When an H atom (of a hydroxyl; nearest O at 0.968 and 2.52 Å; its O has Zn at 2.04 Å (which has 4 O), Zn at 2.18 Å (5 O), In at 2.24 Å (5 O)) at interstitial H (charge -1; as a hydroxyl; nearest metals Zn at 2.5 Å, In at 2.7 Å, Zn at 2.7 Å, Ga at 3.0 Å and Zn at 3.2 Å) in reduced-density amorphous InGaZnO4 (ρ = 5.24 g cm⁻³) is calculated with DFT (r2SCAN) (remark: such values missed their lab check, which had only other elements; a learned potential made the glass; metals trap two of the electrons, and in HSE06 such forms are almost never as stable as charge +1; includes a lasting rearrangement of the glass), the ²H quadrupolar coupling constant (C_Q) is 0.301 MHz and the η_Q is 0.02.